First-principles data

When Al5B2As7 (R3m, #160) is calculated with HSE, the theoretical minimum direct energy gap is 1.167 eV. When Mg3Be3Zn2S8 (C2/m, #12) (at 2 GPa) is calculated with HSE06@PBE, the theoretical minimum direct energy gap is 2.744 eV.